Calculated properties

orthorhombic Y4GaGe3 (space group Pmm2) was studied in r2SCAN meta-GGA, where its ρ_calc equals 5.81 g/cm3, its energy relative to competing phases equals 10 meV/atom, its atomization energy per atom equals 4.81 eV atom⁻¹ and its density of states at the Fermi level equals 0.52 per eV per atom.

Within r2SCAN meta-GGA, orthorhombic RbMnGaF6 (space group Pnma) is found to have a magnetic moment of 0.0 Bohr magnetons per atom.